crystal; space group; case; functional; remark; result; measured
Ge4Sb2Te7; R-3m; -; r2SCAN+rVV10; -; "lattice constant a 4.230 Å; lattice constant c 72.49 Å"; a = 4.207, c = 72.79 Å (trigonal)
monoclinic ordered Hf₀.₇₅Ti₀.₂₅Se₂; P2/m, #10; As_Se center (site 3 of 4), 4.17% As substitution; r2SCAN+D3(BJ); -; "lattice constant a 8.851 Å; lattice constant b 3.697 Å; lattice constant c 8.853 Å; mean distance from the doped site to its 3 nearest neighbours 2.629 Å; change in volume per atom -1.295 %"; -
monoclinic W₃Si₅C₈; Pm, #6; B_C center (site 7 of 8), 1 of 16 replaced; r2SCAN meta-GGA; -; "lattice constant a 5.658 Å; lattice constant b 3.137 Å; lattice constant c 10.39 Å; mean distance from the doped site to its 4 nearest neighbours 2.063 Å; change in volume per atom 1.441 %"; -
triclinic Fe₃Al₂Si₃; P1̄, #2; Na_Fe center (8-fold site), 1 of 18 replaced; r2SCAN meta-GGA; doubtful; "lattice constant a 4.589 Å; lattice constant b 6.321 Å; lattice constant c 7.481 Å; mean distance from the doped site to its 8 nearest neighbours 2.585 Å; change in volume per atom 2.627 %"; -
orthorhombic La₂Ir₃AgSb₄; C222, #21; -; r2SCAN meta-GGA; -; "lattice constant a 6.561 Å; lattice constant b 6.574 Å; lattice constant c 10.46 Å"; -
monoclinic La₆NSe₃S₂; C2/m, #12; -; r2SCAN meta-GGA; -; "lattice constant a 7.186 Å; lattice constant b 12.43 Å; lattice constant c 7.323 Å; density 6.168 g/cm³; mean distance to the nearest neighbour 2.814 Å; β of the conventional cell 109.1 °"; -
Hf4Ti3CN6; R3m; S substituting for N (site 2 of 6), 5.56% S; r2SCAN meta-GGA; -; "lattice constant a 3.172 Å; lattice constant c 53.78 Å; mean distance from the doped site to its 6 nearest neighbours 2.454 Å; change in volume per atom 2.530 %"; -
orthorhombic La₃GeSe₂; Immm, #71; -; r2SCAN meta-GGA; -; "lattice constant a 4.380 Å; lattice constant b 6.158 Å; lattice constant c 13.12 Å"; -
hexagonal Zr₆IrSb₂; P6̄2m, #189; As_Sb center, 16.7% As substitution; r2SCAN meta-GGA; -; "lattice constant a 7.828 Å; lattice constant c 3.657 Å; mean distance from the doped site to its 9 nearest neighbours 2.927 Å; change in volume per atom -1.413 %"; -
rhombohedral In₆AlP₆As; R3m, #160; Zn_In center (site 1 of 6), 1 of 18 replaced; r2SCAN meta-GGA; -; "lattice constant a 4.125 Å; lattice constant c 71.27 Å; mean distance from the doped site to its 4 nearest neighbours 2.394 Å; change in volume per atom -1.268 %"; -
tetragonal BeCdGeO₄; I4̄, #82; In_Ge center, 1 of 5 replaced; r2SCAN meta-GGA; -; "lattice constant a 4.892 Å; lattice constant c 7.251 Å; mean distance from the doped site to its 4 nearest neighbours 2.025 Å; change in volume per atom 2.621 %"; -
trigonal TiTaSi; P31m, #157; -; r2SCAN meta-GGA; -; "lattice constant a 6.766 Å; lattice constant c 3.551 Å"; -
LiSc2NbN4; Fmm2; -; HSE06 hybrid DFT; -; "lattice constant a 6.196 Å; lattice constant b 9.024 Å; lattice constant c 6.204 Å; density 4.707 g/cm³; mean distance to the nearest neighbour 2.066 Å; mean distance from Li to its 6 nearest neighbours 2.283 Å"; -
chalcopyrite cadmium tin arsenide; -; Zr_Sn center, 1 of 8 replaced; r2SCAN meta-GGA; -; "lattice constant a 6.144 Å; lattice constant c 12.03 Å; mean distance from the doped site to its 4 nearest neighbours 2.607 Å; change in volume per atom -0.100 %"; -
triclinic SrAg₂GeS₃Se; P1, #1; Te_S center (site 3 of 3), 1 of 12 replaced; r2SCAN meta-GGA; -; "lattice constant a 6.260 Å; lattice constant b 6.270 Å; lattice constant c 6.344 Å; mean distance from the doped site to its 3 nearest neighbours 2.686 Å; change in volume per atom 2.445 %"; -
monoclinic MgCd₃Zn₂Se₆; Cm, #8; As_Se center (site 4 of 6), 1 of 18 replaced; r2SCAN meta-GGA; -; "lattice constant a 15.67 Å; lattice constant b 4.169 Å; lattice constant c 10.05 Å; mean distance from the doped site to its 4 nearest neighbours 2.576 Å; change in volume per atom -0.147 %"; -
monoclinic Hg₃Zn₄Te₇; Cm, #8; Ag_Zn center (site 1 of 4), 1 of 12 replaced; r2SCAN meta-GGA; -; "lattice constant a 7.713 Å; lattice constant b 4.455 Å; lattice constant c 25.77 Å; mean distance from the doped site to its 4 nearest neighbours 2.768 Å; change in volume per atom 0.221 %"; -
trigonal InGa₂AlSe₄; P3m1, #156; -; r2SCAN+D3(BJ); -; "lattice constant a 3.810 Å; lattice constant c 32.86 Å"; -
In3Se2S; C2/m; -; r2SCAN+D3(BJ); -; "lattice constant a 11.63 Å; lattice constant b 4.050 Å; lattice constant c 14.09 Å"; -
thortveitite-type lutetium pyrosilicate; -; Ir_Lu center, 1 of 6 replaced; HSE06 hybrid DFT; -; "lattice constant a 6.705 Å; lattice constant b 8.749 Å; lattice constant c 4.705 Å; mean distance from the doped site to its 6 nearest neighbours 2.084 Å; change in volume per atom -2.653 %"; -
Li2MgI4; Cmmm; -; HSE06 hybrid DFT; -; "lattice constant a 8.552 Å; lattice constant b 12.02 Å; lattice constant c 4.204 Å"; -
monoclinic In₅Ga₂As₇; Cm, #8; Cd_In center (site 4 of 5), 1 of 15 replaced; r2SCAN meta-GGA; -; "lattice constant a 7.322 Å; lattice constant b 4.228 Å; lattice constant c 24.34 Å; mean distance from the doped site to its 4 nearest neighbours 2.615 Å; change in volume per atom -0.240 %"; -
ScZrF6; Fm-3m; Nb substituting for Zr, 1 in 4; r2SCAN meta-GGA; -; "lattice constant a 8.235 Å; mean distance from the doped site to its 6 nearest neighbours 2.085 Å; change in volume per atom -0.872 %"; -
monoclinic Ge₂Sb₄Se₃Te₅; Cm, #8; -; r2SCAN+rVV10; -; "lattice constant a 7.194 Å; lattice constant b 4.150 Å; lattice constant c 27.43 Å"; -